BiCdO$_2$At (space group P2$_1$/m); r²SCAN+rVV10; mean atomic volume: 22.6 A^3/atom
NaNpO2(CO3) (space group Pmn21); r²SCAN+U; magnetic moment per atom: 0.25 μB per atom
CaAuInGa (space group C2/m); r2SCAN meta-GGA; mean atomic volume: 21.6 A^3/atom
RbUV$_2$O$_8$ (space group P-3m1); r²SCAN+U; V$_{zz}$(Rb): -2.21 ×10²¹ V/m²; rubidium electric field gradient (EFG) asymmetry parameter: 0.00; size of the Rb NMR quadrupolar coupling C$_Q$: 7.12 MHz; highest Rb NQR frequency: 3.56 MHz; V$_{zz}$(V): -2.70 ×10²¹ V/m²; vanadium electric field gradient (EFG) asymmetry parameter: 0.00
CaN (space group C2/m); r²SCAN shifted to the HSE06 gap; refractive index n along [010] at λ = 589 nm: 2.08; 589 nm refractive index for polarization 5° off the c-axis: 1.76; refractive index at 589 nm nearly normal to the bc plane: 2.51
KAc(NH$_2$)$_4$ (space group C2/c); r2SCAN meta-GGA; electron effective mass: 0.46 m₀
TaS2BrCl (space group P-1); r²SCAN+rVV10; DOS effective mass m*$_{DOS}$ (holes): 4.4 m₀; N$_V$ (300 K): 2.3e+20 per cm³; energy separation ΔE to the next valence band: 1.06 eV
RbTlCuCl$_5$ (space group C2/c); r²SCAN+U+rVV10; occupied Cu 3d band center relative to the valence band maximum: -1.16 eV; occupation n_3p per Cl atom: 5.5; occupied Cl 3p band center relative to the valence band maximum: -2.59 eV
Hf4BiAsP2 (space group P-6m2); r2SCAN meta-GGA; plasma frequency: 2.47 eV; r.m.s. Fermi speed: 4.67 ×10⁵ m/s; ρλ: 41.5 ×10⁻¹⁶ Ω m²; lowest Drude plasma frequency: 1.88 eV; maximum plasma frequency: 2.72 eV; ρ × λ (best axis): 34.9 ×10⁻¹⁶ Ω m²
Ca2ZnRhO6 (space group P21/c); r²SCAN shifted to the HSE06 gap; calculated optical absorption onset relative to E$_g$: 0.20 eV; E$_{onset}$ (direct absorption, α = 10/μm): 1.57 eV; direct absorption coefficient at 589 nm: 55 per μm; ideal solar cell efficiency for a 0.5 μm thick absorber with direct absorption only: 27.6 %
Pd$_7$ZnAs$_2$ (space group I4/mmm); r2SCAN meta-GGA; bulk modulus B: 158 GPa
Sc$_4$Ga$_3$Ge (space group Pmm2); r2SCAN meta-GGA; mean atomic volume: 19.7 A^3/atom
Ti3Fe2Pd (space group P4/mmm); r2SCAN meta-GGA; bulk modulus B: 141 GPa
ScCu$_4$Zn$_4$ (space group I4/mmm); r2SCAN meta-GGA; calculated electronic band gap: 0.00 eV
K$_2$Be$_2$SnF$_8$ (space group R-3m); r2SCAN meta-GGA; calculated electronic band gap: 5.03 eV
CaPt5Ga2 (space group Immm); r2SCAN meta-GGA; density of states at the Fermi level: 0.30 per eV per atom
Sb3AsSe6 (space group P21/m); r²SCAN+rVV10 (remark: elastically unstable); density: 5.44 g/cc
Sc$_2$PuI$_6$ (space group C2/m); r²SCAN+rVV10; electron m* (∥ b): 1.9 m₀; electron mass 5° off the a-axis: 39 m₀
Ba6Mg11F34 (space group P-1); r2SCAN meta-GGA; stiffness coefficient c$_{24}$: 7.5 GPa; stiffness coefficient c$_{25}$: 4.2 GPa; stiffness coefficient c$_{26}$: 9.4 GPa; stiffness coefficient c$_{34}$: 1.1 GPa; stiffness coefficient c$_{35}$: 12.6 GPa; stiffness coefficient c$_{36}$: 2.0 GPa
Li$_2$AgBiF$_6$ (space group R3); HSE06 hybrid DFT; calculated direct band gap: 5.44 eV; calculated band-gap energy (incl. SOC): 4.69 eV; calculated minimum direct band gap with spin-orbit coupling: 4.81 eV
AmAgZnP2 (space group P3m1); r2SCAN meta-GGA; 400–700 nm absorption cross section per volume of a sphere in water in the small-particle limit: 9.6 μm²/μm³; 700–1350 nm absorption cross section per volume of a sphere in water in the small-particle limit: 7.8 μm²/μm³
Sc2BC2 (space group I4/mmm); r2SCAN meta-GGA; real part of the dielectric constant at a wavelength of 633 nm: 4.1; imaginary part of the dielectric function at 633 nm: 9.2
MgGa (space group Cmcm); r2SCAN meta-GGA; 450 nm reflectance: 68 %; 550 nm reflectance: 62 %; 633 nm reflectance: 52 %; 650 nm reflectance: 51 %
Ni$_2$Pt$_8$Cu (space group C2/m); r2SCAN meta-GGA; formation energy: -0.10 eV per atom